crystal & space group & system & method & result \\
\hline
GaAlSe3 & C2/m & at 0.5 GPa & PBE & cell parameter a 16.39 Å; b-axis lattice constant 3.844 Å; lattice constant c 7.440 Å; mass density 4.848 g/cc; mean nearest-neighbour distance 2.462 Å; minimum distance from Se to its nearest neighbors 2.400 Å \\
AgIn2N & P4/mmm, no. 123 & - & LDA & DOS(EF) 0.367 states/eV per atom \\
FePtAuNi & Pmmm, no. 47 & at 4 GPa & PBE & magnetic moment per atom 0.00 μB/atom \\
InBN2 & Pmma, no. 51 & - & rev-vdW-DF2 & mass density 5.036 g/cc; mean nearest-neighbour distance 1.608 Å; cell parameter a 6.394 Å; b-axis lattice constant 2.844 Å; lattice constant c 5.571 Å; ⟨d⟩ from the In site to its 3 NNs 2.037 Å \\
LaNdH6 & R-3m, no. 166 & -1% uniaxial strain along [11-20] & PBE & theoretical Eg 0.00 eV \\
BeZn3S4 & P3m1, no. 156 & +2% biaxial strain in the (11-20) plane & GW (G0W0@PBEsol) & theoretical Eg 3.51 eV \\
ordered Mg0.5Zn0.5 & P63/mmc, no. 194 & +2.4% uniaxial strain along [0001] & PBE & volume per atom 18.4 Å³/atom \\
ordered AlP0.5As0.5 & R3m, no. 160 & +1.2% biaxial strain in the (0001) plane & WC & volume per atom 22.1 Å³/atom \\
yttrium orthoaluminate (YAlO3) & R-3c, no. 167 & +1% biaxial strain in the (0001) plane, other dimensions held & rev-vdW-DF2 & theoretical direct band gap 5.079 eV \\
ordered Ge0.25Si0.75 & R3m, no. 160 & - & Tersoff (force field) & lowest zone-centre optic mode frequency (negative when imaginary) 144.3 cm⁻¹ \\
SnSiO4 & F222 & - & SevenNet-0+D3(BJ) (machine-learned potential) & volume per atom 17.3 Å³/atom \\
TiVN2 & Pmm2 & +1% biaxial strain in the (010) plane & PBEsol & near-Fermi-level density of states (DOS, window half-width ≈ 0.2 eV) 0.801 states/eV per atom; average band velocity magnitude at EF 2.095 10⁵ m/s; ΔE vs. the undeformed cell 3.631 meV per atom; average in-plane stress (tensile positive) 7.091 GPa \\
ceria (CeO2) & - & -0.5% biaxial strain in the (001) plane & PET-OMat-S+D3(BJ) (machine-learned potential) & ΔE vs. the undeformed cell 0.830 meV per atom; average in-plane stress (tensile positive) -1.975 GPa \\
RuMoN2 & R-3m, no. 166 & - & r2SCAN & near-Fermi-level density of states (DOS, window half-width ≈ 0.2 eV) 0.728 states/eV per atom; average band velocity magnitude at EF 4.483 10⁵ m/s \\
cesium sulfide (Cs2S) & P42/mnm, no. 136 & - & LDA+SOC & conduction-band effective mass 0.37 m_0 \\
SrSnBi2 & I4/mmm, no. 139 & - & PET-OMAD-S (machine-learned potential) & volume per atom 30.0 Å³/atom \\